Simulation summary

Calculations on near-interface V_Ge in a SiO$_{2}$/Si$_{0.75}$Ge$_{0.25}$(110) stack (Si$_{0.75}$Ge$_{0.25}$ strained to the Si lattice) (8.7 Å deep in Si$_{0.75}$Ge$_{0.25}$ from interface 1, site coordinated by 2 Ge and 2 Si) with HSE (remark: one site in one model; this method missed its lab check) yield a vertical level above valence band of Si0.75Ge0.25 (charge 0 to -1) of 0.70 eV, a relaxation energy after the vertical transition (charge 0 to -1) of 0.22 eV, a vertical level above valence band of Si0.75Ge0.25 (charge -1 to 0) of 0.27 eV, a relaxation energy after the vertical transition (charge -1 to 0) of 0.22 eV and a mass-weighted displacement ΔQ between the charge states (0/-1) of 4.3 amu^½ Å.

With HSE, we obtain for V_Si near the interface of coherently strained Si on Si$_{0.75}$Ge$_{0.25}$(001) (2.0 Å into Si from interface 1, 4-fold Si-coordinated site) (remark: one site in one model; a nearby site is lower; a lower state of another sort isn't counted; this method missed its lab check) a vertical level above valence band of Si0.75Ge0.25 (charge 0 to -1) of 0.71 eV, a relaxation energy after the vertical transition (charge 0 to -1) of 0.20 eV, a vertical level above valence band of Si0.75Ge0.25 (charge -1 to 0) of 0.38 eV, a relaxation energy after the vertical transition (charge -1 to 0) of 0.14 eV and a mass-weighted displacement ΔQ between the charge states (0/-1) of 3.2 amu^½ Å.